Simulation summary

| Formula | Space group | System | Theory | Energy relative to the unstrained cell [meV/atom] | Mean in-plane stress, positive in tension [GPa] |
|---|---|---|---|---|---|
| CuPt-ordered InAlP2 | R3m | -2% biaxial strain in the (0001) plane | r2SCAN | 10.09 | -3.599 |
| magnesium aluminate spinel | - | (111)-plane biaxial strain: -0.8% | PET-MAD-S 1.6+D3(BJ) (machine-learned potential) | 1.774 | -3.785 |